Calculated properties

D-type Er2O7Si2 by r2SCAN → density 6.03 g/cm³, energy above competing phases -23 meV/atom [expt.: density 5.82 g/cm³ (type D (monoclinic), powder, 293 K, pycnometer)]
Bi8Se9 [#166] by r2SCAN+D4 → density 7.75 g/cm³, energy above competing phases 4 meV/atom, states at Fermi level 0.04 per eV per atom
perovskite CdHfO3 by r2SCAN → density 9.06 g/cm³, energy above competing phases 20 meV/atom, cohesive energy 5.97 eV/atom
Bi4STe5 [#166] by r2SCAN+rVV10 → density 7.48 g/cm³, energy above competing phases 1 meV/atom, cohesive energy 2.88 eV/atom
B2La3N3Rh2 [#139] by r2SCAN → density 7.61 g/cm³, energy above competing phases -5 meV/atom, cohesive energy 6.25 eV/atom, states at Fermi level 0.20 per eV per atom
TeZr [#129] by r2SCAN → density 6.90 g/cm³, energy above competing phases 39 meV/atom, cohesive energy 4.98 eV/atom, states at Fermi level 0.38 per eV per atom
Lu7O32VY8 [#8] by r2SCAN → density 7.02 g/cm³, energy above competing phases 110 meV/atom, cohesive energy 6.43 eV/atom
CSi64 [#35], no spin by r2SCAN → density 2.31 g/cm³, cohesive energy 4.66 eV/atom
UFeZn2 [P21/m] by r2SCAN → density 10.72 g/cm³, energy above competing phases -3 meV/atom, cohesive energy 3.37 eV/atom, states at Fermi level 0.37 per eV per atom
Bi2Hg [#164] by r2SCAN+rVV10 → density 10.64 g/cm³, energy above competing phases 59 meV/atom, cohesive energy 1.86 eV/atom, states at Fermi level 0.28 per eV per atom
Rh2SbSnSr [#129] by r2SCAN → density 8.06 g/cm³, energy above competing phases -8 meV/atom, cohesive energy 4.45 eV/atom, states at Fermi level 0.72 per eV per atom
As2Hf2SiTe [#115] by r2SCAN → density 9.21 g/cm³, energy above competing phases 273 meV/atom, cohesive energy 4.83 eV/atom, states at Fermi level 0.34 per eV per atom
Hf15NiO32 [#1] by r2SCAN → density 10.08 g/cm³, energy above competing phases 50 meV/atom, cohesive energy 7.55 eV/atom
Gd2Si2O7 [P-1] by r2SCAN → density 5.91 g/cm³, energy above competing phases -24 meV/atom, cohesive energy 6.83 eV/atom [expt.: density 5.99 g/cm³ (type B (triclinic), powder, X-ray density)]
NaTaS2 [P63/mmc] by r2SCAN → density 6.28 g/cm³, energy above competing phases -34 meV/atom
HgLa2Sb4 [#115] by r2SCAN+rVV10 → density 7.67 g/cm³, energy above competing phases 0 meV/atom, cohesive energy 3.81 eV/atom, states at Fermi level 0.41 per eV per atom